Relaxed structures from a DFT study of interstitial C near the interface of nitrided SiO2 on the polar faces of 4H-SiC

They can include metastable forms and reference structures, such as a clean host or a free molecule. Learned potentials proposed many of the starting structures, and made any amorphous part.

A periodic cell (C84H3N13O62Si122, charge +1, net moment 1 μB), relaxed in r2SCAN:
284
Lattice="11.0972 0 0 -0.4268 11.089 0 -0.4669 -0.38 26.8402" pbc="T T T"
C 7.998 0.701 0.526
C 2.047 2.047 0.694
C 10.17 2.907 0.729
C 6.353 6.512 0.727
C 3.296 7.281 0.682
C 0.22 7.938 0.67
N 5.018 1.37 0.915
N 7.104 3.599 0.929
C 1.227 5.05 0.852
N 8.388 8.794 0.856
N 5.416 9.562 0.857
N 2.465 10.239 0.934
N 10.565 10.955 0.879
N 4.201 4.278 0.96
N 9.262 5.818 0.969
Si 7.114 10.013 1.229
Si 1.594 0.315 1.341
Si 9.751 1.119 1.271
Si 6.691 1.897 1.328
Si 3.772 2.58 1.348
Si 8.816 4.099 1.32
Si 8.064 7.087 1.344
Si 5.036 7.85 1.26
Si 2.004 8.543 1.318
Si 10.062 9.281 1.274
Si 4.149 10.751 1.348
Si 0.786 3.315 1.392
Si 5.849 4.771 1.391
Si 2.953 5.51 1.413
Si -0.148 6.242 1.446
C 1.594 0.369 3.237
C 9.707 1.112 3.184
C 6.72 1.861 3.232
C 8.902 4.019 3.165
C 7.988 7.072 3.231
C 4.997 7.774 3.192
C 1.997 8.49 3.221
C 10.133 9.226 3.198
C 7.137 10.034 3.167
C 4.15 10.731 3.242
C 3.737 2.592 3.255
C 0.772 3.315 3.266
C 5.885 4.834 3.276
C 2.894 5.558 3.285
C -0.118 6.277 3.307
Si 7.656 5.291 3.656
Si 8.433 2.321 3.842
Si 6.696 8.313 3.834
Si 8.849 10.475 3.826
Si 6.28 0.147 3.865
Si 3.299 0.869 3.882
Si 0.316 1.591 3.865
Si 5.449 3.105 3.895
Si 2.471 3.821 3.898
Si 10.578 4.535 3.877
Si 4.593 6.065 3.891
Si 1.592 6.781 3.897
Si 9.687 7.53 3.892
Si 3.708 9.008 3.855
Si 0.727 9.732 3.861
C 7.95 5.027 5.432
C 6.635 8.398 5.75
C 8.837 10.457 5.742
C 6.255 0.185 5.773
C 3.288 0.879 5.782
C 0.31 1.591 5.766
C 8.439 2.257 5.753
C 5.439 3.133 5.805
C 2.462 3.831 5.789
C 10.609 4.532 5.774
C 4.504 6.102 5.79
C 1.544 6.797 5.792
C 9.645 7.532 5.795
C 3.685 9.021 5.769
C 0.718 9.733 5.766
C 7.14 5.719 6.192
Si 1.584 0.363 6.396
Si 9.716 1.057 6.39
Si 6.708 1.881 6.42
Si 3.723 2.594 6.419
Si 0.775 3.305 6.406
Si 8.992 3.885 6.4
Si 2.813 5.572 6.418
Si -0.163 6.292 6.408
Si 4.957 7.821 6.421
Si 1.988 8.515 6.422
Si 10.119 9.258 6.412
Si 7.107 10.075 6.403
Si 4.13 10.742 6.412
Si 7.931 7.327 6.517
Si 5.602 4.827 6.582
C 8.804 4.091 8.247
C 1.575 0.365 8.279
C 9.684 1.102 8.273
C 6.694 1.873 8.307
C 3.715 2.606 8.3
C 0.726 3.335 8.287
C 2.85 5.565 8.302
C -0.156 6.31 8.283
C 4.974 7.789 8.313
C 1.989 8.514 8.321
C 10.107 9.267 8.309
C 7.114 10.016 8.303
C 4.127 10.735 8.311
C 5.776 4.821 8.417
C 7.96 7.091 8.372
Si -0.121 -0.102 8.946
Si 7.976 0.643 8.946
Si 2.019 2.074 8.901
Si 10.086 2.834 8.876
Si 1.138 5.098 8.901
Si 9.252 5.816 8.93
Si 4.982 1.371 8.951
Si 7.106 3.592 8.95
Si 4.082 4.319 9.015
Si 6.237 6.569 8.988
Si 3.265 7.285 8.969
Si 0.276 8.025 8.96
Si 8.406 8.817 8.985
Si 5.406 9.51 8.957
Si 2.418 10.238 8.962
C 10.069 2.845 10.72
C -0.122 -0.09 10.849
C 7.973 0.645 10.839
C 4.977 1.376 10.844
C 2.027 2.072 10.76
C 7.123 3.608 10.839
C 1.143 5.113 10.759
C 9.249 5.807 10.832
C 4.111 4.331 10.9
C 6.253 6.558 10.867
C 3.262 7.276 10.874
C 0.262 8.023 10.866
C 8.401 8.799 10.861
C 5.399 9.494 10.856
C 2.409 10.235 10.872
Si 0.716 3.341 11.168
Si 1.575 0.399 11.521
Si 9.695 1.151 11.452
Si 6.684 1.882 11.459
Si 3.682 2.6 11.494
Si 8.848 4.073 11.454
Si 5.843 4.829 11.503
Si 2.817 5.55 11.521
Si -0.141 6.283 11.502
Si 7.973 7.059 11.457
Si 4.965 7.764 11.518
Si 1.968 8.503 11.503
Si 10.108 9.291 11.499
Si 7.101 10.014 11.479
Si 4.124 10.735 11.479
C 0.718 3.335 12.891
C 9.711 1.179 13.346
C 6.668 1.893 13.323
C 7.984 7.066 13.317
C 3.671 2.615 13.395
C 8.886 4.058 13.368
C 5.888 4.839 13.411
C 2.805 5.513 13.45
C 4.951 7.732 13.434
C 1.952 8.495 13.384
C 10.1 9.321 13.402
C 7.094 10.019 13.359
C 4.122 10.721 13.366
C 1.577 0.423 13.508
C -0.145 6.261 13.454
Si 0.343 1.845 13.917
Si 8.391 2.366 13.943
Si 2.195 3.743 13.913
Si -0.39 4.391 13.92
Si 7.648 5.339 13.944
Si 3.667 8.994 13.948
Si 6.24 0.169 13.967
Si 3.319 0.893 14.033
Si 5.407 3.134 14.012
Si 9.662 7.592 13.977
Si 6.684 8.272 13.992
Si 8.79 10.562 13.963
Si 4.535 5.971 14.079
Si 1.551 6.745 14.103
Si 0.704 9.752 14.093
C 0.717 3.305 15.213
H 6.698 8.264 15.472
O 8.377 2.198 15.581
O 7.945 5.459 15.554
O 3.473 8.96 15.569
O 8.544 10.747 15.596
N 6.29 0.417 15.707
O 3.626 0.971 15.655
O 4.54 5.687 15.716
N 9.493 7.785 15.685
N 5.364 3.109 15.768
N 0.724 9.439 15.837
N 1.625 6.811 15.875
Si 7.913 0.761 16.214
Si 5.046 1.47 16.317
H 0.7 3.279 16.302
Si 2.123 8.452 16.317
Si 8.983 6.325 16.449
O 10.358 5.452 16.704
Si -0.634 8.784 16.718
Si 5.005 4.502 16.753
Si 0.608 6.265 17.191
O 6.127 5.171 17.724
O 0.023 7.692 17.738
O 7.909 0.869 17.791
O 3.908 3.939 17.847
O 8.227 6.772 17.774
O 2.588 8.434 17.84
O 9.741 9.698 17.84
O 4.903 1.523 17.931
Si 6.878 6.343 18.542
O 1.169 5.66 18.607
O 5.96 7.669 18.703
O 0.301 0.643 18.827
Si 3.999 2.601 18.775
O 2.521 1.999 19.002
Si 10.016 10.476 19.227
Si 7.625 0.386 19.299
O 6.042 10.331 19.349
Si 2.476 8.856 19.383
O 2.094 10.426 19.406
Si 1.731 0.741 19.59
O 9.019 -0.216 19.81
Si 5.544 8.827 19.759
O 7.443 5.796 19.947
Si 0.694 6.37 20.029
O 3.955 8.767 20.013
O 10.154 6.209 20.117
O 1.439 7.832 20.108
O 7.408 1.738 20.152
O 4.652 2.83 20.225
O -0.372 9.796 20.556
Si 8.819 5.513 20.754
O 8.945 3.887 20.876
O 1.406 0.859 21.188
O 6.234 8.424 21.158
Si 7.937 2.703 21.352
O 1.211 5.631 21.383
Si 5.15 2.615 21.743
Si 0.215 10.651 21.829
O 6.571 3.374 21.934
O 5.444 1.064 22.141
O 8.594 6.142 22.217
O 7.594 10.415 22.153
O 8.681 1.819 22.495
Si 6.612 9.192 22.51
O 4.001 3.116 22.749
O 10.534 -0.002 22.789
O 1.277 9.88 22.785
Si 8.981 0.305 22.991
Si 1.312 5.766 22.983
O 5.318 9.8 23.258
O 2.371 6.902 23.431
Si 5.285 0.231 23.518
Si 7.743 6.607 23.485
O 7.353 8.161 23.468
O 1.84 4.36 23.555
O 6.407 5.703 23.644
O -0.08 6.129 23.715
O 3.725 0.214 23.857
Si 3.201 3.654 24.03
Si 2.05 10.337 24.14
O 8.625 -0.006 24.562
O 4.604 7.315 24.697
O 6.141 0.873 24.764
O 4.211 4.677 24.777
Si 5.309 5.857 24.804
O 8.646 6.511 24.806
Si 3.005 7.511 24.776
O 2.583 9.043 24.926
O 1.525 0.107 25.119
O -0.013 2.143 25.146
O 2.684 2.52 25.065
Si 10.143 6.039 25.07
O 8.289 2.362 25.313
O 10.014 4.452 25.434
Si 7.606 0.865 25.482
Si 1.453 1.634 25.649
Si 9.773 2.885 25.754
O 2.536 6.689 26.11
O -0.273 7.13 26.106
O 6.151 5.854 26.183
H 0.805 4.686 26.602

A periodic cell (C84H3N13O62Si122, charge +2), relaxed in r2SCAN:
284
Lattice="11.0972 0 0 -0.4268 11.089 0 -0.4669 -0.38 26.8402" pbc="T T T"
C 7.992 0.687 0.497
C 2.032 2.045 0.693
C 10.14 2.925 0.75
C 6.35 6.501 0.741
C 3.295 7.272 0.676
C 0.223 7.925 0.661
C 1.224 5.043 0.849
N 10.58 10.929 0.822
N 5.007 1.364 0.904
N 8.384 8.775 0.872
N 5.416 9.553 0.855
N 2.471 10.229 0.927
N 7.097 3.597 0.95
N 4.199 4.272 0.967
N 9.257 5.814 0.993
Si 9.77 1.092 1.185
Si 10.067 9.262 1.249
Si 7.111 9.997 1.215
Si 1.599 0.301 1.312
Si 6.678 1.885 1.28
Si 3.756 2.578 1.334
Si 5.034 7.838 1.255
Si 2.007 8.532 1.311
Si 4.15 10.739 1.337
Si 0.77 3.317 1.391
Si 8.786 4.131 1.362
Si 5.844 4.769 1.415
Si 2.951 5.505 1.407
Si -0.145 6.234 1.442
Si 8.053 7.068 1.381
C 9.746 1.067 3.077
C 1.596 0.355 3.218
C 6.713 1.84 3.207
C 3.717 2.579 3.243
C 5 7.763 3.186
C 2.002 8.483 3.217
C 10.144 9.215 3.179
C 7.136 10.02 3.171
C 4.154 10.724 3.238
C 0.746 3.321 3.276
C 8.839 4.071 3.267
C 5.859 4.818 3.297
C 2.885 5.552 3.284
C -0.116 6.269 3.305
C 7.987 7.047 3.265
Si 8.468 2.284 3.565
Si 0.33 1.58 3.824
Si 6.7 8.29 3.842
Si 3.716 8.995 3.848
Si 0.734 9.721 3.85
Si 8.858 10.449 3.785
Si 6.282 0.13 3.859
Si 3.296 0.856 3.868
Si 5.422 3.085 3.873
Si 2.453 3.822 3.895
Si 10.549 4.549 3.904
Si 7.555 5.325 3.896
Si 4.581 6.06 3.893
Si 1.595 6.776 3.893
Si 9.698 7.523 3.883
C 8.715 2.026 5.415
C 0.343 1.595 5.742
C 8.847 10.425 5.721
C 6.271 0.164 5.786
C 3.295 0.872 5.774
C 5.36 3.128 5.778
C 2.412 3.844 5.785
C 10.519 4.571 5.805
C 7.514 5.398 5.792
C 4.563 6.076 5.787
C 1.584 6.792 5.79
C 9.687 7.526 5.78
C 6.679 8.314 5.759
C 3.708 9.005 5.764
C 0.732 9.728 5.76
C 8.018 2.743 6.182
Si 1.614 0.346 6.397
Si 9.878 0.918 6.428
Si 3.659 2.608 6.416
Si 0.717 3.338 6.415
Si 5.816 4.856 6.435
Si 2.863 5.569 6.418
Si -0.116 6.321 6.417
Si 7.964 7.117 6.423
Si 4.984 7.793 6.42
Si 2.01 8.509 6.422
Si 10.142 9.22 6.412
Si 7.122 10.012 6.415
Si 4.122 10.715 6.418
Si 6.411 1.843 6.561
Si 8.836 4.386 6.553
C 1.576 0.37 8.276
C 9.676 1.117 8.256
C 3.711 2.611 8.293
C 0.722 3.344 8.286
C 5.834 4.835 8.315
C 2.867 5.569 8.294
C -0.139 6.322 8.293
C 7.973 7.067 8.316
C 4.984 7.788 8.309
C 2.001 8.517 8.319
C 10.114 9.267 8.303
C 7.118 10.008 8.3
C 4.126 10.733 8.314
C 6.66 1.87 8.382
C 8.821 4.141 8.36
Si 2.016 2.086 8.905
Si 10.095 2.856 8.884
Si 1.157 5.107 8.907
Si -0.114 -0.107 8.958
Si 7.969 0.627 8.954
Si 4.94 1.362 8.998
Si 7.102 3.624 8.988
Si 4.126 4.338 8.966
Si 9.272 5.864 8.995
Si 6.261 6.566 8.962
Si 3.28 7.287 8.969
Si 0.293 8.033 8.969
Si 8.405 8.79 8.958
Si 5.408 9.502 8.962
Si 2.419 10.236 8.971
C 10.073 2.845 10.723
C -0.12 -0.085 10.847
C 7.979 0.647 10.837
C 2.03 2.079 10.758
C 1.153 5.117 10.761
C 6.266 6.558 10.85
C 8.405 8.795 10.842
C 4.97 1.375 10.866
C 7.124 3.614 10.857
C 4.135 4.338 10.867
C 9.264 5.825 10.87
C 3.271 7.281 10.87
C 0.272 8.03 10.869
C 5.404 9.497 10.854
C 2.412 10.24 10.874
Si 0.721 3.347 11.175
Si 1.581 0.406 11.527
Si 9.699 1.155 11.461
Si 6.686 1.884 11.47
Si 3.685 2.616 11.495
Si 8.857 4.079 11.469
Si 5.85 4.839 11.509
Si 2.834 5.552 11.512
Si -0.123 6.292 11.523
Si 7.975 7.068 11.469
Si 4.975 7.763 11.515
Si 1.977 8.506 11.509
Si 10.11 9.291 11.499
Si 7.108 10.011 11.477
Si 4.126 10.731 11.492
C 0.721 3.341 12.896
C 9.716 1.183 13.348
C 6.674 1.895 13.327
C 7.986 7.074 13.323
C 3.675 2.624 13.391
C 8.892 4.062 13.376
C 5.893 4.845 13.411
C 2.815 5.515 13.441
C 4.958 7.735 13.429
C 1.96 8.498 13.383
C 10.104 9.325 13.398
C 7.1 10.022 13.355
C 4.127 10.723 13.371
C 1.582 0.428 13.506
C -0.135 6.266 13.462
Si 0.349 1.85 13.922
Si 2.201 3.749 13.916
Si -0.383 4.396 13.931
Si 6.246 0.172 13.973
Si 3.325 0.899 14.032
Si 8.396 2.369 13.951
Si 5.412 3.141 14.016
Si 7.652 5.345 13.95
Si 9.667 7.597 13.983
Si 6.687 8.278 13.998
Si 3.674 8.995 13.952
Si 8.795 10.565 13.966
Si 4.541 5.976 14.08
Si 1.561 6.748 14.108
Si 0.71 9.754 14.095
C 0.726 3.308 15.217
H 6.694 8.278 15.477
O 8.383 2.2 15.584
O 7.948 5.466 15.557
O 3.48 8.96 15.57
O 8.547 10.749 15.595
N 6.294 0.421 15.708
O 3.632 0.98 15.651
O 4.544 5.693 15.713
N 9.493 7.793 15.686
N 5.37 3.116 15.767
N 0.73 9.44 15.834
N 1.634 6.812 15.874
Si 7.917 0.763 16.221
Si 5.051 1.477 16.32
H 0.712 3.281 16.305
Si 2.131 8.453 16.322
Si 8.986 6.332 16.454
O 10.363 5.458 16.694
Si -0.63 8.791 16.721
Si 5.008 4.509 16.756
Si 0.613 6.267 17.192
O 6.131 5.176 17.722
O 0.028 7.696 17.735
O 7.912 0.872 17.794
O 3.906 3.945 17.84
O 8.231 6.778 17.778
O 2.596 8.429 17.842
O 9.745 9.706 17.837
O 4.905 1.533 17.932
Si 6.878 6.351 18.544
O 1.168 5.661 18.606
O 5.957 7.675 18.696
O 0.296 0.652 18.832
Si 3.995 2.61 18.774
O 2.521 2.002 18.997
Si 10.015 10.483 19.228
Si 7.624 0.389 19.303
O 6.039 10.337 19.347
Si 2.477 8.858 19.383
O 2.088 10.427 19.39
Si 1.732 0.744 19.586
O 9.017 -0.216 19.814
Si 5.542 8.832 19.754
O 7.441 5.805 19.949
Si 0.696 6.373 20.03
O 3.954 8.774 20.016
O 10.156 6.213 20.123
O 1.439 7.835 20.107
O 7.405 1.743 20.154
O 4.644 2.85 20.224
O -0.372 9.796 20.553
Si 8.817 5.522 20.756
O 8.939 3.896 20.882
O 1.418 0.854 21.188
O 6.236 8.423 21.151
Si 7.932 2.711 21.352
O 1.22 5.632 21.38
Si 5.141 2.624 21.739
Si 0.217 10.65 21.824
O 6.564 3.376 21.939
O 5.422 1.067 22.126
O 8.588 6.153 22.221
O 7.584 10.421 22.152
O 8.677 1.827 22.497
Si 6.602 9.196 22.502
O 10.534 0.006 22.779
O 3.997 3.12 22.755
O 1.269 9.874 22.79
Si 8.982 0.311 22.976
Si 1.318 5.772 22.978
O 5.301 9.801 23.243
O 2.383 6.904 23.431
Si 5.268 0.232 23.499
Si 7.736 6.619 23.485
O 7.334 8.17 23.473
O 1.836 4.368 23.565
O 6.407 5.706 23.661
O -0.076 6.138 23.707
O 3.713 0.218 23.863
Si 3.197 3.659 24.033
Si 2.041 10.336 24.14
O 8.632 0.004 24.553
O 6.13 0.875 24.745
O 4.607 7.313 24.736
O 4.209 4.674 24.792
Si 5.31 5.851 24.821
O 8.646 6.534 24.806
Si 3.006 7.513 24.779
O 2.578 9.045 24.933
O 1.514 0.11 25.122
O 2.667 2.528 25.072
Si 10.141 6.051 25.053
O -0.042 2.147 25.175
O 8.268 2.372 25.323
O 10 4.469 25.439
Si 7.595 0.866 25.45
Si 1.436 1.639 25.642
Si 9.745 2.908 25.761
O 2.522 6.686 26.11
O -0.265 7.124 26.102
O 6.155 5.831 26.203
H 0.801 4.676 26.598

A periodic cell (C84H3N13O62Si122, charge +2), relaxed in r2SCAN:
284
Lattice="11.0972 0 0 -0.4268 11.089 0 -0.4669 -0.38 26.8402" pbc="T T T"
C 7.982 0.73 0.512
C 2.023 2.081 0.697
C 10.133 2.968 0.745
C 6.343 6.537 0.734
C 3.284 7.308 0.673
C 0.214 7.983 0.651
C 1.215 5.082 0.845
N 4.998 1.399 0.904
N 7.087 3.637 0.927
N 9.258 5.89 0.931
N 8.372 8.827 0.865
N 5.404 9.591 0.856
N 2.45 10.276 0.933
N 10.545 10.998 0.875
N 4.188 4.305 0.965
Si 9.734 1.16 1.235
Si 5.025 7.872 1.249
Si 7.099 10.039 1.22
Si 1.579 0.351 1.336
Si 6.668 1.928 1.276
Si 3.749 2.611 1.339
Si 8.782 4.207 1.302
Si 1.995 8.575 1.303
Si 10.049 9.315 1.259
Si 4.134 10.777 1.336
Si 0.762 3.353 1.391
Si 5.834 4.801 1.408
Si 2.942 5.538 1.406
Si -0.151 6.289 1.418
Si 8.049 7.119 1.358
C 1.571 0.396 3.24
C 9.685 1.159 3.177
C 6.704 1.883 3.206
C 8.848 4.185 3.163
C 7.983 7.094 3.245
C 4.992 7.787 3.181
C 1.993 8.517 3.211
C 10.126 9.266 3.187
C 7.126 10.053 3.174
C 4.139 10.753 3.234
C 3.712 2.605 3.251
C 0.741 3.348 3.276
C 5.854 4.84 3.29
C 2.88 5.577 3.282
C -0.115 6.322 3.281
Si 8.421 2.452 3.571
Si 6.269 0.153 3.849
Si 6.692 8.316 3.835
Si 3.708 9.017 3.842
Si 8.835 10.498 3.815
Si 3.281 0.882 3.876
Si 0.297 1.619 3.866
Si 5.421 3.104 3.881
Si 2.451 3.843 3.896
Si 10.56 4.602 3.86
Si 7.553 5.374 3.861
Si 4.579 6.077 3.889
Si 1.595 6.807 3.883
Si 9.692 7.561 3.875
Si 0.723 9.752 3.855
C 8.503 2.792 5.432
C 8.837 10.412 5.74
C 6.229 0.085 5.767
C 3.282 0.871 5.78
C 0.28 1.596 5.781
C 5.431 3.079 5.793
C 2.433 3.831 5.787
C 10.58 4.6 5.763
C 7.536 5.377 5.765
C 4.577 6.053 5.783
C 1.596 6.795 5.781
C 9.69 7.525 5.774
C 6.68 8.286 5.754
C 3.7 8.985 5.759
C 0.728 9.732 5.764
C 8.274 1.808 6.186
Si 1.593 0.355 6.406
Si 3.694 2.6 6.418
Si 0.731 3.333 6.413
Si 8.891 4.35 6.44
Si 5.844 4.826 6.426
Si 2.873 5.56 6.414
Si -0.101 6.332 6.407
Si 7.97 7.093 6.414
Si 4.985 7.773 6.416
Si 2.006 8.507 6.424
Si 10.143 9.211 6.415
Si 7.112 9.973 6.416
Si 4.09 10.69 6.418
Si 9.853 0.869 6.538
Si 6.438 1.73 6.561
C 1.583 0.354 8.287
C 3.72 2.596 8.295
C 0.729 3.331 8.284
C 8.821 4.079 8.261
C 5.843 4.818 8.306
C 2.873 5.555 8.29
C -0.135 6.301 8.281
C 7.978 7.042 8.305
C 4.988 7.771 8.305
C 2.002 8.501 8.32
C 10.121 9.246 8.31
C 7.121 9.987 8.303
C 4.127 10.716 8.315
C 9.711 1.067 8.353
C 6.667 1.842 8.381
Si 2.024 2.071 8.906
Si 10.103 2.834 8.882
Si 1.163 5.09 8.901
Si 7.976 0.599 8.985
Si 4.944 1.347 8.999
Si 7.112 3.597 8.954
Si 4.135 4.323 8.961
Si 9.268 5.814 8.954
Si 6.266 6.545 8.954
Si 3.284 7.27 8.967
Si 0.295 8.008 8.97
Si 8.412 8.764 8.957
Si 5.41 9.483 8.963
Si 2.424 10.218 8.976
Si -0.513 10.944 8.998
C 10.078 2.83 10.722
C 2.036 2.06 10.76
C 7.135 3.59 10.835
C 1.16 5.098 10.756
C 9.267 5.793 10.841
C 6.271 6.538 10.842
C 8.411 8.773 10.843
C -0.105 -0.113 10.875
C 7.982 0.622 10.857
C 4.975 1.355 10.867
C 4.142 4.32 10.862
C 3.275 7.262 10.867
C 0.276 8.006 10.869
C 5.409 9.477 10.855
C 2.419 10.22 10.879
Si 0.727 3.329 11.174
Si 1.592 0.387 11.54
Si 9.707 1.136 11.466
Si 6.692 1.866 11.47
Si 3.691 2.598 11.494
Si 8.861 4.058 11.461
Si 5.859 4.817 11.497
Si 2.84 5.534 11.508
Si -0.123 6.266 11.512
Si 7.983 7.041 11.457
Si 4.98 7.743 11.512
Si 1.981 8.485 11.509
Si 10.115 9.264 11.509
Si 7.113 9.986 11.485
Si 4.133 10.711 11.496
C 0.727 3.321 12.895
C 6.679 1.878 13.327
C 7.994 7.05 13.313
C 9.722 1.164 13.352
C 3.681 2.606 13.391
C 8.896 4.043 13.37
C 5.9 4.825 13.401
C 2.82 5.497 13.437
C 4.964 7.715 13.425
C 1.964 8.478 13.384
C 10.109 9.303 13.405
C 7.106 9.999 13.362
C 4.133 10.704 13.374
C 1.591 0.41 13.514
C -0.132 6.245 13.455
Si 0.355 1.833 13.925
Si 8.402 2.353 13.949
Si 2.207 3.731 13.914
Si -0.379 4.377 13.927
Si 7.657 5.325 13.945
Si 6.252 0.153 13.976
Si 3.332 0.882 14.037
Si 5.418 3.124 14.015
Si 9.672 7.575 13.982
Si 6.694 8.253 13.995
Si 3.679 8.974 13.951
Si 8.8 10.545 13.971
Si 4.547 5.957 14.072
Si 1.564 6.727 14.105
Si 0.716 9.734 14.097
C 0.73 3.293 15.216
H 6.702 8.242 15.474
O 8.39 2.188 15.583
O 7.95 5.447 15.553
O 3.484 8.936 15.569
O 8.552 10.736 15.599
N 6.302 0.408 15.711
O 3.64 0.966 15.654
O 4.55 5.678 15.705
N 9.497 7.772 15.686
N 5.377 3.103 15.767
N 0.735 9.42 15.835
N 1.634 6.79 15.873
Si 7.924 0.752 16.223
Si 5.059 1.466 16.323
H 0.716 3.267 16.305
Si 2.134 8.431 16.321
Si 8.986 6.313 16.454
O 10.362 5.438 16.698
Si -0.627 8.772 16.721
Si 5.01 4.498 16.753
Si 0.613 6.247 17.192
O 6.125 5.173 17.724
O 0.031 7.677 17.734
O 7.92 0.87 17.796
O 3.904 3.934 17.834
O 8.228 6.765 17.773
O 2.598 8.412 17.841
O 9.752 9.689 17.84
O 4.91 1.525 17.934
Si 6.874 6.348 18.543
O 1.168 5.647 18.61
O 5.959 7.677 18.695
O 0.29 0.644 18.833
Si 3.994 2.602 18.771
O 2.52 1.992 18.991
Si 10.014 10.469 19.23
Si 7.625 0.385 19.303
O 6.033 10.34 19.342
Si 2.476 8.851 19.379
O 2.083 10.419 19.381
Si 1.728 0.736 19.582
O 9.011 -0.237 19.812
Si 5.54 8.834 19.752
O 7.436 5.808 19.95
Si 0.692 6.369 20.028
O 3.953 8.772 20.014
O 10.152 6.214 20.118
O 1.437 7.83 20.104
O 7.413 1.738 20.157
O 4.64 2.847 20.221
O -0.372 9.791 20.559
Si 8.813 5.525 20.755
O 8.936 3.899 20.879
O 1.419 0.85 21.184
O 6.236 8.436 21.15
Si 7.931 2.715 21.352
O 1.211 5.635 21.384
Si 5.136 2.63 21.739
Si 0.214 10.652 21.827
O 6.561 3.379 21.934
O 5.416 1.075 22.133
O 8.586 6.158 22.218
O 7.573 10.442 22.16
O 8.68 1.84 22.501
Si 6.598 9.21 22.502
O 10.529 0.009 22.779
O 3.992 3.134 22.752
O 1.266 9.885 22.8
Si 8.98 0.323 22.983
Si 1.312 5.786 22.981
O 5.295 9.809 23.247
O 2.379 6.919 23.428
Si 5.266 0.241 23.507
Si 7.733 6.632 23.479
O 7.337 8.184 23.467
O 1.831 4.383 23.57
O 6.401 5.723 23.654
O -0.079 6.161 23.711
O 3.712 0.228 23.875
Si 3.195 3.674 24.032
Si 2.036 10.35 24.15
O 8.634 0.022 24.562
O 6.133 0.884 24.75
O 4.6 7.331 24.732
O 4.207 4.691 24.787
Si 5.304 5.87 24.814
O 8.639 6.547 24.803
Si 2.999 7.528 24.777
O 2.568 9.057 24.945
O 1.51 0.127 25.131
O 2.669 2.541 25.072
Si 10.135 6.076 25.056
O -0.04 2.165 25.167
O 8.27 2.394 25.318
O 10.005 4.488 25.432
Si 7.598 0.889 25.456
Si 1.435 1.658 25.645
Si 9.75 2.927 25.752
O 2.517 6.7 26.109
O -0.276 7.171 26.093
O 6.147 5.854 26.199
H 0.8 4.701 26.594
